Computed values

Crystal & Symmetry & Case & Theory & Remark & Result \\
\hline
orthorhombic cadmium mercury zinc selenide (CdHg2Zn3Se6) & Pmm2 & neutral Hg vacancy defect (site 2 of 2), 24-atom supercell, referenced to the pure elements & DFT-r2SCAN & - & formation energy 2.56 eV \\
SrNb2V2O11 & Cm & Hf substituting for V (site 1 of 2), 1 in 4 & MGGAC & - & net spin moment of the cell 0.998 μB; largest spin moment on one atom 0.716 μB \\
tetragonal magnesium cadmium zinc oxide (MgCdZn2O4) & I-42m & neutral Mg-on-Zn antisite, 32-atom supercell, referenced to the pure elements & MACE-MPA-0 (machine-learned potential) & - & formation energy -2.37 eV \\
Pt4S3Se5 & Cm & - & rVV10 & - & formation energy -0.39 eV per atom \\
tetragonal zirconium titanium carbide (Zr2TiC3) & I4/mmm & - & DFT-HSE06 & - & density of states within about 0.4 eV of the Fermi level 0.103 states/eV per atom \\
hexagonal hafnium tantalum aluminum carbide (HfTa2AlC2) & P6_3/mmc & - & r2SCAN+SOC & - & density of states within about 0.4 eV of the Fermi level 0.264 states/eV per atom \\
tetragonal Al2BiSb(110) slab & I-42d & 4.4 Å thick film & vdW-DF2 & - & ionization potential 4.84 eV \\
Li2CaGe & Fm-3m & Cd substituting for Li, 1 in 32 & vdW-DF-cx & doubtful: it includes the strain energy of another functional's geometry & substitution energy 0.98 eV \\
hexagonal Ta-Ni-Zn compound TaNi6Zn & P-6m2 & - & DFT-PBEsol & - & density of states within about 0.4 eV of the Fermi level 0.850 states/eV per atom \\
monoclinic GeLi2O2S & Cc & - & DFT-PBEsol & - & hole mass (harmonic mean over directions) 1.365 m_e; energy of mixing from Li2GeO3 and Li2GeS3 in the Imm2 structure 98.66 meV/atom \\
tetragonal Ti-Ag compound Ti2Ag & I4/mmm & Ga at the Ti position, site fraction 1/18 & PET-OMAD-S (machine-learned potential) & - & substitution energy -0.47 eV \\
hexagonal rubidium gold telluride (RbAuTe) & P6_3/mmc & K at the Rb position, site fraction 1/8 & vdW-DF & - & substitution energy 0.10 eV \\
tetragonal ordered Rb0.8K0.2F(110) slab & I4/m & 12.4 Å thick film & r2SCAN+rVV10 & - & ionization potential 5.78 eV \\
tetragonal zirconium titanium tantalum germanide (ZrTi2TaGe2) & P4mm & - & DFT-r2SCAN & - & density of states within about 0.4 eV of the Fermi level 0.663 states/eV per atom \\
tetragonal lanthanum tantalum oxide (LaTaO4) & I4_1/a & (101) surface, 4.9 Å thick film & DFT-r2SCAN & - & mean distance to the nearest neighbour 1.923 Å; distance between the film's outermost nuclei 4.548 Å; shortest distance between two atoms 1.834 Å \\
tetragonal Sc-Fe-Zn compound Sc5FeZn4(110) slab & P4/mmm & 6.8 Å thick film & DFT-PBEsol & - & net magnetic moment 0.03 μB per atom \\
tetragonal Ti-W-Cr compound Ti2WCr3 & P4/mmm & - & DFT-r2SCAN & - & net magnetic moment 0.59 μB per atom \\
SrCa3O4 & Pm-3m & Ag substituting for Sr, 1 in 4 & DFT-PBEsol & - & net spin moment of the cell 1 μB; largest spin moment on one atom 0.342 μB \\
monoclinic Mg-Cu-Ga compound Mg4CuGa & C2/c & neutral Cu-on-Ga antisite, 24-atom supercell, referenced to the pure elements & r2SCAN+SOC & doubtful: it includes the strain energy of another functional's geometry & formation energy 0.46 eV \\
rhombohedral Cl2GeY2 & R-3m & - & rVV10 & without LO-TO splitting & highest zone-center phonon frequency 237 cm⁻¹ \\
tetragonal Ti-Mo-Ru compound Ti5MoRu4(101) slab & P4/mmm & 12.0 Å thick film & DFT-HSE06 & - & density of states within about 0.2 eV of the Fermi level 0.324 states/eV per atom \\
trigonal CN4VW4 & P3m1 & neutral W vacancy defect (site 4 of 4), 40-atom supercell, referenced to the pure elements & DFT-HSE06 & doubtful: it includes the strain energy of another functional's geometry & formation energy -1.39 eV \\
monoclinic Sr-Ag-In compound Sr3Ag2In9 & C2/m & neutral H interstitial, 28-atom host supercell & r2SCAN+D3(BJ) & - & density of states within about 0.4 eV of the Fermi level 0.256 states/eV per atom \\
LaAgIn5 & P4/mmm & - & MS0 & - & density of states within about 0.4 eV of the Fermi level 0.423 states/eV per atom \\